DFT results

[r2SCAN on HSE06 geometries] 4H-SiC, pair made of S incorporated on the C sublattice and vanadium incorporated on the Si sublattice, 4H polytype, charge +2, spin 1/2, on the quasi-cubic site of C and the quasi-cubic site of Si, about Cs symmetry, nucleus: C with 3 Si at 1.87 to 1.92 Å and 1 V at 1.88 Å, 1.88 Å from the atom with the most spin (remark: in a test radical the isotropic part was over 25% off the all-electron value): ¹³C Fermi contact term a = -19.3 MHz, b(¹³C) (where A∥ = a + 2b) = -2.22 MHz